DFT results

ωB97M-V//r²SCAN+rVV10 run on amorphous SiO₂ with 4.1 OH/nm², reaction O-H* + (O)2BCl* → (O)3B* + HCl (later ligand exchange; following O-H* + BCl3 → O-BCl2* + HCl and then O-H* + O-BCl2* → (O)2BCl* + HCl; the grafted B is bonded to two O of the surface), 1.45 nm² simulation cell (remark: not checked against measurements; may be largely strain; one patch of a glass that a learned potential made) finished: reaction energy with products at infinite separation = 1.47 eV, reaction energy to the adsorbed products, before desorption = 1.23 eV, E_des of the gaseous product = 0.24 eV